First-principles data

## Au2LaSi2 in I4/mmm, #139
DFT (PBE) results
near-Fermi-level density of states (DOS, window half-width ≈ 0.2 eV): 0.283 states/eV per atom

## WNbS4 in Pm, #6, freestanding sheet, 2 layers
LDA+SOC results
near-Fermi-level density of states (DOS, window half-width ≈ 0.2 eV): 0.482 states/eV per atom